MACE-MPA-0 (machine-learned potential) predicts that triclinic Sn2SiGeO8 [P1] has a compression modulus of 18 GPa.
DFT-PBE predicts that the trigonal Ga3P2As (11-20) surface [P3m1] (slab thickness = 7.7 Å) has an ionisation energy of 5.2 eV.
DFT-PBE gives the (010) face of orthorhombic Fe3Co intermetallic [Cmmm] (slab thickness = 8.1 Å) a net spin moment of 2.4 Bohr magnetons per atom.
optB88-vdW gives rhombohedral Zr3CN [R3c] a formation energy from the elements of -1.3 eV atom⁻¹.